First-principles data

## beryllium and hafnium co-doped GaN, rocksalt phase, at 8.33% and 8.33% of the cation sites, respectively, zero pressure, one Ga40Be4Hf4N48 SQS
r2SCAN meta-GGA results
remark: the same calculation in r2SCAN+rVV10 missed its lab check
total energy relative to the wurtzite structure: 751.7 meV per formula unit

## H elimination from adsorbed Rh(hfac)(CO)2, Rh(hfac)(CO)2* → Rh(CF3C(O)CC(CF3)O)(CO)2* + H*, on Rh(111) at an Al precoverage of 11.4 nm⁻², 1.57 nm² cell, hfac: hexafluoroacetylacetonate
harmonic transition-state theory on optB88-vdW//rev-vdW-DF2 results
remark: the same calculation in rev-vdW-DF2 missed its lab check on clean surfaces' barriers; the layer has a lower arrangement that the search missed; the surface itself rearranges; the layer rearranges into a higher form than its reference, and a lower one may exist; the search may have missed a lower arrangement of the layer; may be too fast, as any rise to the separated fragments isn't counted
log10 of the reaction probability per gas-surface collision at 300 °C: 0.0

## oxidation of the Si–H bond of SiF3-H in aqueous H2O2/NH3 solution, stepwise oxidation mechanism, with 3 additional explicit waters, etchant as a preformed complex at 1 M
ωB97M-V/SMD//B3LYP-D4 results
remark: this method missed its lab check
G_rel of the 1st intermediate (adduct, T = 25 °C, referenced to separated reactants): -20.6 kJ/mol
G(TS2) − ΣG(isolated reactants) for the Si–O bond-forming step at 25 °C: -9.6 kJ/mol
Gibbs free energy of the second intermediate (adduct) relative to the separated reactants at 25 °C: -11.3 kJ/mol
Gibbs energy ΔG of the post-reactive complex relative to the reactants at infinite separation (25 °C): -485.4 kJ/mol

## wurtzite Al0.67Sc0.33N co-doped with Zn on 2.08% of cation sites and O on 2.08% of anion sites, stress-free, single Al31Sc16ZnN47O special quasirandom structure, collective polarization reversal through the hexagonal-BN-like intermediate
r2SCAN meta-GGA results
P_s = ΔP/2 along the c axis: 109.1 μC cm⁻²

## adsorbate-free GaN(10-10), ordered monolayer of the phosphonic acid C10H6F17O3P (R-PO(OH)2 → RPO3H* + H*, R = 1H,1H,2H,2H-perfluorodecyl, H* on a surface anion)
rev-vdW-DF2 results
remark: not checked against measurements; a small difference, which magnifies errors; at one density or more, protons moved, so the layer isn't quite the equation's product
differential reaction energy per molecule from 2.03 to 2.43 molecules/nm² (negative = favorable): -5.1 eV
differential reaction energy per molecule from 2.43 to 3.04 molecules/nm² (negative = favorable): -6.4 eV

## near-interface V_As plus F for Al2O3 on As-terminated In0.5Ga0.5As(001), 1.1 Å deep in In0.5Ga0.5As, interface 1, top As-terminated In0.5Ga0.5As(001)/Al2O3 interface
HISS results
remark: one site in one model; shallow levels aren't counted
thermodynamically stable charge state for E_F at the In0.5Ga0.5As valence band maximum: 2 e
stable charge state at the CBM of In0.5Ga0.5As: 0.00 e

## the reaction AlH(hfac)* → Al(hfac)* + H* on Cu(111), hfac: hexafluoroacetylacetonate
harmonic transition-state theory on rev-vdW-DF2 results
remark: this method missed its lab check on barriers
log10(k_1/s⁻¹), forward step, T = 200 °C: 12.0
log10(k_1/s⁻¹), forward step, T = 300 °C: 12.3
log10(k_1/s⁻¹), forward step, T = 400 °C: 12.5
log10 of the backward rate constant in site⁻¹ s⁻¹ at 300 °C and unit coverages: 11.3

## SiO2 on the (001) surface of Si0.5Ge0.5 constrained in plane to the silicon lattice, O atom (bonded to 2 Si at 1.61 Å with an angle of 148°; 3.3 Å from the defect's centre; 0.8 Å into the amorphous SiO2 from the interface) at a Si dangling bond (backed by two Si and one Ge, a model of the Pb1 centre) (charge 0; spin moment 1 μB; 1.0 Å into the Si0.5Ge0.5 from the interface) in a stack
HSE06 hybrid DFT results
remark: one small model of the interface; the alloy is an ordered stand-in
q_IAO(O) in the ground state: -0.91 e

## ordered Hf0.5Zr0.5O2 (Pc), Ga_{Hf}-H_{i} associate, ordered alloy, ground-state structure in each charge state
HSE06 hybrid DFT results
remark: not checked against measurements
(0/2−) thermodynamic transition level above the valence band edge: 4.32 eV
pressure coefficient of the (0/-2) charge transition level with respect to the valence band edge: 6 meV/GPa
pressure dependence of the (0/-2) level depth below E_C, d(E_C − E_T)/dP: 5 meV/GPa

## amorphous Ga-Zn mixed oxide with a molar Ga-to-Zn ratio of 1:5, Zn atom (bonded to 4 O; 3.92 Å from the defect) at interstitial H (charge +1; as a hydroxyl; nearest metals Zn at 2.4 Å, Zn at 2.4 Å, Zn at 2.5 Å, Zn at 2.6 Å and Zn at 2.8 Å)
LAK on r2SCAN geometries results
remark: such values missed their lab check; a learned potential made the glass; includes a lasting rearrangement of the glass; the sign means little, as η is near 1
C_Q(⁶⁷Zn): 18.0 MHz

## Hf/N-terminated HfN(100) with adsorbed Hf(HI)NI3
r2SCAN+rVV10//rev-vdW-DF2 results
remark: the same calculation in rev-vdW-DF2 missed its lab check
formation energy relative to Hf(s), HI(g), NH3(g) and H2(g): -9.78 eV

## anatase TiO2:Sn (I41/amd) with Sn_Ti on 6.25% of Ti sites, 1.8×10²¹ cm⁻³, ordered doping, neutral -42m-symmetry centers, lattice parameters constrained to those of the undoped r2SCAN crystal
r2SCAN meta-GGA results
remark: not checked against measurements
mean radius R_1 of the first coordination shell of Sn: 2.023 Å
shortest Sn nearest-neighbor distance: 2.002 Å
longest first-neighbour distance around the tin atom: 2.064 Å
Sn displacement from the substitutional site: 0.00 Å
average nearest-neighbor distance of the replaced atom in the undoped crystal: 1.951 Å

## A-La2O3, Hf_{La}-Zr_{La} associate, charge +1, spin 1/2, about Cs symmetry, nucleus: La with 7 O at 2.38 to 2.89 Å, 3.49 Å from the atom with the most spin, mean of 2 alike
PBEsol on HSE06 geometries results
remark: this charge is never the stable one
Voronoi spin population of the atom: 0.097 electrons

## non-crystalline In–Ga–Zn oxide with [In]:[Ga]:[Zn] = 2:1:2, O atom (bonded to 2 In, 1 Ga and 1 Zn; 2.52 Å from the defect) at interstitial H (charge -1; as H on metal; nearest metals Ga at 1.7 Å, In at 1.8 Å, Zn at 3.0 Å, In at 3.0 Å and Zn at 3.1 Å)
r2SCAN meta-GGA results
remark: not checked against measurements; a learned potential made the glass; usually not the lowest form at this charge; includes a lasting rearrangement of the glass; without the cell's charged background, about 0.2 eV higher per unit of positive charge; with the core hole its sign may differ
O 1s XPS binding energy shift (initial-state approximation) referenced to the mean of all O sites in the defect-free film: 0.08 eV
initial-state O 1s core-level binding energy shift relative to the same atom in the defect-free structure: 0.24 eV

## TaB2 (P6/mmm), Zn migration by the vacancy mechanism, on Ta's site, paired with a vacancy of Ta
r2SCAN meta-GGA results
QTAIM (Bader) net atomic charge of Zn at the saddle point: 0.56 e
magnetic moment of Zn at the transition state: 0.05 μB
relaxation volume ΔV_rel at the transition state: 3.0 Å³
shortest Zn–B separation in the transition-state geometry: 2.18 Å
shortest Zn–Ta separation in the transition-state geometry: 2.52 Å

## Si on Ga's site with added H near the interface of pseudomorphic Al0.25Ga0.75N on GaN(0001), 4.2 Å into the Al0.25Ga0.75N from interface 1, the Ga face, (0001), of GaN against Al0.25Ga0.75N
HSE06 hybrid DFT results
remark: one site in one model; the passivant doesn't stay bonded at the defect; not checked against measurements
energy released on binding a free H atom, with the defect in charge state +1 both before and after: -0.69 eV

## rutile GeO2 (P42/mnm) doped with Ce on 6.25% of the Ge sites (2.2×10²¹ cm⁻³), periodic charge-neutral dopants, lattice of the undoped crystal from r2SCAN, site point group mmm, no spin-orbit coupling
HSE06 on r2SCAN geometries results
remark: not checked against measurements; another form is close in energy, and other methods may prefer it
VBM energy of the doped crystal relative to the pristine VBM, after alignment at the host cores: 0.024 eV
fraction of spectral weight preserved at the valence band edge: 95 %
Ce character of the VBM: 0.1 %
CBM energy of the doped crystal relative to the pristine CBM, after alignment at the host cores: 0.376 eV
fraction of spectral weight preserved at the conduction band edge: 84 %
cerium character of the conduction band edge: 0.3 %

## non-crystalline In–Ga–Zn oxide with [In]:[Ga]:[Zn] = 5:1:6, Zn atom (bonded to 4 O; 2.68 Å from the defect) at an O vacancy with one H 2.1 Å away (charge -1; as H on metal; the missing O was bonded to 2 In and 2 Zn; the metals nearest to the vacant site are In at 1.4 Å, Zn at 2.2 Å, Zn at 2.6 Å, Zn at 2.7 Å and In at 2.7 Å)
r2SCAN meta-GGA results
remark: such values missed their lab check; a learned potential made the glass; the structure isn't a minimum in HSE06; it may ionize in a larger cell; metals trap two of the electrons, and in HSE06 such forms are almost never as stable as charge +1; the sign means little, as η is near 1
C_Q(⁶⁷Zn): 12.6 MHz
asymmetry parameter η of the electric field gradient tensor: 0.98

## Ge (Fd-3m), ordered alloy formed by replacing 1 out of every 16 Ge atoms with Be, cell formula Ge15Be, SG R3m, charge 0, tensile axis [111], other σ_ij = 0
DFT (PBEsol) results
remark: not checked against measurements; earlier instabilities weren't tested
ideal tensile strength (first maximum of the true stress): 14.9 GPa
engineering strain corresponding to the ideal tensile strength: 21.1 %
solute-induced relative change in the host's ideal strength in tension: 10.0 %

## hydroxylated α-phase Al2O3(0001) at 15.3 bridging OH per nm², reaction O-H* + TaF5 → O-TaF4* + HF (first ligand exchange), 1.37 nm² supercell
HSE06-D3(BJ)//r2SCAN+rVV10 results
remark: not checked against measurements
final-state energy with the by-product desorbed, referenced to the isolated reactants: -1.70 eV
energy of reaction with all products still adsorbed, relative to the isolated reactants: -2.38 eV
volatile by-product desorption energy: 0.68 eV

## N1 V1 (Fm-3m), sheared along [110] on (001), cell otherwise free to relax
DFT (PBEsol) results
remark: not checked against measurements; in r2SCAN the structure is unstable, or nearly so, even before it's strained; earlier instabilities weren't tested
shear strain (engineering) at peak stress: 38.5 %

## low-k organosilicate glass (SiCOH) with a 1:1 CH3:Si ratio (Si22C22O33H66 supercell), reaction Si-O + H2S → Si-SH + H-O of one molecule with one Si-O bond, scission of one 1.63 Å bond chosen for its low-lying transition state, with 3 O and 1 C around the attacked silicon and 2 Si subtending 132° at the leaving oxygen
transition-state theory on r2SCAN+rVV10 results
remark: not checked against measurements; the glass is a bond-switching model; may be several orders of magnitude too high; rough, as the saddle's unstable mode wasn't resolved; no tunnelling or back reaction
log10 of the rate constant in s⁻¹ from the pre-reaction complex at 25 °C: -19.0
decadic logarithm of the rate in s⁻¹, normalised per bond, with the dissolved molecules in equilibrium with 1 bar of gas at 25 °C: -20.4

## Mg diffusion along the Σ5(210)[001] symmetric tilt GB in bcc Mo
r2SCAN meta-GGA results
remark: this method missed its lab check
substitutional magnesium energy relative to the most stable magnesium state there: 0.00 eV
relative energy of the substitutional Mg–vacancy pair on Mo sites, referenced to the most stable Mg state there: 0.56 eV
relative stability of the Mg interstitial/interstitialcy (energy above the lowest-energy Mg state there): 2.20 eV

## Al1 N1 Ti2 (P63/mmc), migration of the Rh interstitial
r2SCAN meta-GGA results
remark: not checked against measurements
activation energy for migration within the (001) plane: 0.23 eV
upper bound on the migration barrier for three-dimensional diffusion: 8.39 eV
solution energy at the highest saddle point, relative to bulk Rh: 0.94 eV